Crystal & Space group & Case & Method & Remark & Result \\
\hline
Cu$_{6}$CrO$_{8}$ & #2 & - & HSE06 & - & theoretical minimum direct band gap 1.37 eV \\
zinc aluminate spinel & #227 & (100) face & r2SCAN & may be polar & γ$_{surf}$ 2.3 J/m2 \\
Zn$_{3}$BeS$_{4}$ & #160 & - & G₀W₀@r²SCAN & - & theoretical minimum direct gap minus fundamental gap from G0W0, excluding exciton binding 0.00 eV \\
Nb3Fe20B6 & Fm-3m & - & r2SCAN & - & K$_{0}$ 207 GPa \\
Ca$_{3}$Ga$_{3}$N$_{5}$ & #2 & - & the RPA on formation and cohesion (on r²SCAN's orbitals) & - & cohesive energy in the random-phase approximation 4.11 eV atom⁻¹; ΔE$_{f}$^RPA -0.771 eV atom⁻¹ \\
Pt2ThO6 & P-31m & no spin & r2SCAN & - & K$_{0}$ 195 GPa \\
Sr$_{2}$IrO$_{5}$ & #62 & (101) face & r²SCAN+rVV10 & - & γ$_{surf}$ 0.9 J/m2 \\
YCuPb & #186 & - & r2SCAN & the crystal is unstable & energy released in the reaction with solid sulfur 3.07 eV per S atom \\
LaRhHg & #189 & (20$\bar{2}$1) face & r2SCAN & - & γ$_{surf}$ 0.9 J/m2 \\
pyrochlore yttrium ruthenate & - & (110) face & r2SCAN & - & work function 4.3 eV \\
strontium thiocyanate & #15 & - & diffusion Monte Carlo on cohesion (with LDA's fixed nodes) & - & DMC cohesive energy 5.18 eV atom⁻¹ \\
YFe6Ga6 & Immm & - & r2SCAN & - & volumetric mass density 7.57 g/cm3; E$_{compound}$ − E$_{competing}$ phases -4 meV atom⁻¹; cohesive energy 4.06 eV atom⁻¹; DOS at the Fermi level 0.42 per eV per atom \\
Cs3AsS4 & I-43m & (110) surface & r2SCAN & perhaps lowered by a distortion & γ$_{surf}$ 0.5 J/m2 \\
Sr$_{2}$Mg$_{3}$H$_{10}$ & #12 & (100) face & r2SCAN & - & γ$_{surf}$ 0.6 J/m2 \\
ThRhAl & #189 & - & PBEsol+DMFT at 600 K with a fixed double counting, paramagnetic & - & band gap of the paramagnetic state from DMFT 0.0 eV; DFT+DMFT mass enhancement factor 1.02; electronic specific heat coefficient γ per formula unit from dynamical mean-field theory 4.2 mJ/(mol K²); maximum root-mean-square z component of the instantaneous local moment in DMFT 1.23 μ_B; largest PM-state long-lived site magnetic moment along one axis calculated with DMFT 0.00 μ_B \\
MgAl$_{2}$GeN$_{4}$ & #31 & - & r2SCAN & - & theoretical minimum direct band gap 4.08 eV \\
DyWB4 & Pbam & - & derived from G₀W₀@HSE06 & 4f levels left out & band gap increase from HSE06 to G0W0 0.05 eV \\
digallium pentatelluride & #87 & (110) face & r²SCAN+rVV10 & - & ionization potential (IP) 5.2 eV \\
Ti$_{2}$TcFe & #225 & - & r2SCAN & - & ΔH$_{f}$ -0.4 eV atom⁻¹ \\
MnNb2O6 & Pbcn & - & r2SCAN & - & magnetization M 0.0 μ_B/atom \\
Ti4CoSb2 & I4/mcm & - & r2SCAN & the magnetic order is undecided & maximum local magnetic moment 0.35 μ_B; magnetisation μ$_{0M}$ 0.00 T; magnitude of the spin polarization at the Fermi level 0.00 %; magnetic energy difference ΔE = E$_{other}$ − E$_{FM}$ (lowest-energy other order) -2 meV per magnetic atom \\
Co$_{2}$Sn$_{3}$Se$_{3}$ & #148 & (10$\bar{1}$1) face, no spin & r2SCAN & may be polar & γ$_{surf}$ 0.8 J/m2 \\
ThFe$_{4}$Co & #187 & (11$\bar{2}$1) face & r2SCAN & - & γ$_{surf}$ 2.0 J/m2 \\
ZrVMo & #74 & - & r²SCAN, harmonic & - & lowest optical phonon frequency ω$_{opt}$(Γ) in r2SCAN (< 0 if imaginary) 161 cm⁻¹; highest Γ-point phonon frequency without LO-TO splitting (r2SCAN) 320 cm⁻¹; ω$_{min}$ at cell-doubling q-points (r2SCAN, negative if imaginary) 91 cm⁻¹; frequency of the leading phonon instability in r²SCAN (negative, 0 if no mode is unstable) 0 cm⁻¹; upper limit of the r2SCAN phonon spectrum 320 cm⁻¹; r2SCAN phonon frequency averaged over all modes 180 cm⁻¹ \\